| compound | system | method | result |
|---|---|---|---|
| the second transition state in the aqueous cleavage of the Si-P bond of Si(OH)3-PH2 (a cluster model of phosphorus-doped silicon) by water | 3 further explicit waters, in pure water, associative path; at this point: Si-P breaks and H transfer | ωB97M-V/SMD//B3LYP-D4 | Si–P(leaving group) Wiberg bond index 0.31; IAO atomic charge at the Si centre 1.83 e; IAO-derived partial atomic charge on the P being displaced -0.62 e |
| first transition state in the aqueous cleavage of the Si-P bond of Si(OH)3-PH2 (a cluster model of phosphorus-doped silicon) by F⁻ | 3 further explicit waters, etchant at 1 mol/L, associative path; at this point: Si-F forms | ωB97M-V/SMD//B3LYP-D4 | Si–P(leaving group) Wiberg bond index 0.87; IAO atomic charge at the Si centre 1.64 e; IAO-derived partial atomic charge on the P being displaced -0.22 e; WBI(Si–F, forming) 0.20 |